{"compound": "Pb2CsCl5", "space_group": "Immm, no. 71", "system": "neutral missing Cs atom, supercell size: 32 atoms, reference: pure elements", "method": "MS2", "remark": "doubtful: it includes the strain energy of another functional's geometry", "formation energy [eV]": 5.08}